Task: estimate the DD-r2SCAN result for a C–H defect pair (C_O–Hᵢ) in hafnium zirconate (space group #7) (on the O site with 2 Hf + 1 Zr neighbours at a mean 2.11 Å, net spin 1 μB at charge 0 and 0 μB at charge -1, in a metastable form at charge -1) (remark: one charge is never the lowest (negative U)).
Answer: ΔQ (0/-1) 2.70 amu^½ Å and largest atomic displacement between the 0 and -1 charge states 0.37 Å